Calculated properties

[r²SCAN+rVV10] sulvanite-type copper niobium selenide: formation energy = -0.58 eV per atom
[r2SCAN] Ir2MnGa (No. 225): formation energy = -0.50 eV per atom